Computed values

Cu4CdZnO8 (I-4m2, no. 119)
functional: DFT (r2SCAN)
ρ: 5.65 g/cc
energy relative to competing phases: 61 meV atom⁻¹
cohesive energy E_c: 3.76 eV per atom

LuAl3S6 (R3, no. 146)
functional: DFT (r2SCAN)
ρ: 3.96 g/cc
energy relative to competing phases: 91 meV atom⁻¹
cohesive energy E_c: 4.71 eV per atom

InGeSiAs (Pmn21, no. 31)
functional: r2SCAN+rVV10
ρ: 4.96 g/cc
energy relative to competing phases: 54 meV atom⁻¹
cohesive energy E_c: 3.77 eV per atom

Mg3HfNi8Ga4 (Pm-3m, no. 221)
functional: DFT (r2SCAN)
ρ: 8.07 g/cc
energy relative to competing phases: 54 meV atom⁻¹
cohesive energy E_c: 4.11 eV per atom
N(E_F): 0.55 per eV per atom

CdGaAsS (R3m)
functional: r2SCAN+rVV10
ρ: 5.08 g/cc
energy relative to competing phases: 11 meV atom⁻¹
cohesive energy E_c: 3.23 eV per atom

Ta3Ge (I-4, no. 82)
functional: DFT (r2SCAN)
ρ: 14.79 g/cc
energy relative to competing phases: 19 meV atom⁻¹
cohesive energy E_c: 7.25 eV per atom
N(E_F): 0.61 per eV per atom
measured: density 14.83 g/cm³ (Fe3P type, X-ray density, X-ray powder diffraction)

Y2O2(O2) (C2/m, no. 12)
functional: DFT (r2SCAN)
ρ: 5.20 g/cc
cohesive energy E_c: 6.50 eV per atom

Li2Zr2Rh2TlBi (I-42d, no. 122)
functional: DFT (r2SCAN)
ρ: 9.77 g/cc
energy relative to competing phases: 110 meV atom⁻¹
cohesive energy E_c: 4.29 eV per atom